B3LYP+SOC predicts that C2Br3N (P21/c) (at 1.5 GPa) has a computed lowest direct band-gap energy E_dir of 4.383 eV.

vdW-DF-C09 gives 1T-niobium(IV) selenide an electronic DOS in a window of about ±0.2 eV centered on the Fermi energy of 0.582 states/eV per atom and a Fermi-surface average of vF of 4.792 10⁵ m/s.

WC predicts that WIr2Co (I4/mmm, tetragonal) has a magnetization M of 0.35 μB per atom.

HSE12 predicts that Sr2CdO3 (I4/mmm) has a conduction-band effective mass of 0.34 mₑ.